Simulation summary

Ba16 O24 Pb1 Pt7 [Amm2], (021) slab by r2SCAN (remark: may be polar) → surface energy 0.75 J/m2
Ba2 Ca1 Cu2 Si2 [R3̄m], (0001) slab by r2SCAN+rVV10 → surface energy 0.32 J/m2
C2 Os1 W3 [P6̄m2], (101̄1) slab by r2SCAN → surface energy 3.59 J/m2
As1 B4 P3 [Pmn2₁], (100) slab by r2SCAN → surface energy 1.61 J/m2
Al2 As2 Mg1 Te2 Zn1 [P4̄2₁m], (110) slab by r2SCAN → surface energy 0.54 J/m2
B1 Co1 Ni2 [Pnma], (111) slab by r2SCAN → surface energy 2.49 J/m2
Ba1 Ca1 H6 K1 Li1 [F4̄3m], (100) slab by r2SCAN (remark: may be polar) → surface energy 0.53 J/m2
Al1 Ga7 P8 [F4̄3m], (100) slab by r2SCAN → surface energy 1.25 J/m2